r2SCAN on HSE06 geometries run on β-Si3N4 (P63/m), Ti_i, charge +1, spin 3/2, about S6 symmetry, nucleus: N with 3 Si at 1.71 to 1.73 Å, 4.46 Å from the atom with the most spin, mean of 6 alike (remark: in a test radical the isotropic part was over 25% off the all-electron value) finished: ¹⁴N Fermi contact hyperfine constant = 0.54 MHz, nitrogen-14 anisotropic hyperfine parameter (A∥ − a)/2 = 0.10 MHz
PBEsol on HSE06 geometries run on wurtzite GaN, Co_Ga, charge 0, spin 2, about Cs symmetry, nucleus: N with 3 Ga at 1.94 to 1.95 Å and 1 Co at 1.96 Å, 1.96 Å from the atom with the most spin, mean of 3 alike (remark: not a gapped ground state in this method) finished: ¹⁴N Fermi contact hyperfine constant = 6.25 MHz, nitrogen-14 anisotropic hyperfine parameter (A∥ − a)/2 = 1.46 MHz, C_Q(¹⁴N) = -0.38 MHz, net unpaired spin inside the atomic Voronoi polyhedron = 0.221 electrons
DD-PBE0 on HSE06 geometries run on wurtzite AlN, B_Al, charge +1, spin 1/2, about Cs symmetry, nucleus: N with 3 Al at 1.88 to 1.90 Å, with the most spin finished: ¹⁴N Fermi contact hyperfine constant = 24.0 MHz, nitrogen-14 anisotropic hyperfine parameter (A∥ − a)/2 = 36.9 MHz, C_Q(¹⁴N) = 5.85 MHz, net unpaired spin inside the atomic Voronoi polyhedron = 0.811 electrons